GGA-PBEsol predicts that Co₄MnNi₃ in No. 115 (+1.6% equibiaxial strain in (100)) has a density of states N(E) averaged over approximately E_F ± 0.2 eV of 1.172 states/eV per atom, a spin polarization near the Fermi level of -35.67 %, a largest on-site spin moment of 2.746 μB, a ΔE vs. the undeformed cell of 3.742 meV/atom and an avg. in-plane stress (+ = tension) of 3.580 GPa.
GGA-PBEsol gives In₂N₃Y in No. 15 a cell volume per atom of 13 A^3/atom.
PW91 gives InO₃Sc in No. 161 a min. optical phonon freq. at Γ (imag. as negative) of 130.9 cm⁻¹.
PBE+U gives a sheet of CrSBr (-2.4% uniaxial strain in its plane, at right angles to a shortest lattice vector) a net spin moment of 1.0 μB per atom.
GGA-PBEsol gives AsGaInSb in No. 25 (-0.8% equibiaxial strain in (100)) a ΔE vs. the undeformed cell of 1.315 meV/atom and an avg. in-plane stress (+ = tension) of -0.884 GPa.
RPBE gives a two-dimensional crystal of molybdenum ditelluride (MoTe₂) an EA of 3.8 eV.
GLLB-SC gives 8H-silicon carbide (-1% equibiaxial strain in (0001)) a calculated band gap of 3.0 eV. Experiment gives unstrained SiC (8H, P63mc) a band gap of 2.86 eV (indirect, exciton gap).
MACE-MPA-0 (machine-learned potential) predicts that LuIn2N3 in Immm (remark: without LO-TO splitting) has a maximum zone-center phonon frequency (no LO-TO splitting) of 493 cm⁻¹.